Simulation summary

formula & method & remark & result \\
\hline
hafnium grain-boundary diffusion along the CSL Σ5 (210)[001] symmetric tilt boundary in face-centred cubic rhodium & r2SCAN meta-GGA & this method missed its lab check & energy of Hf in the substitutional position above its ground-state configuration there 0.00 eV; energy difference between the substitutional Hf–vacancy pair on Rh sites and the most stable state of Hf there 0.34 eV; relative energy of the Hf interstitial or interstitialcy, referenced to the most stable Hf state there 1.02 eV \\
boundary diffusion of Hf in fcc Cu along the Σ11 (113)[1-10] symmetric tilt boundary & GGA-PBEsol & the same calculation in r2SCAN missed its lab check & energy of Hf in the substitutional position above its ground-state configuration there 0.00 eV; energy difference between the substitutional Hf–vacancy pair on Cu sites and the most stable state of Hf there 0.23 eV \\